We ran DFT (r2SCAN) on Pb3Ti2SnO9 (space group Pm) (remark: doubtful: it includes the strain energy of another functional's geometry) and found that its ΔHf is -2.28 eV/atom. When Ga4PAs3 (space group Pc) is calculated with DFT (LDA) (remark: doubtful: it includes the strain energy of another functional's geometry), the ΔHf is -0.33 eV/atom.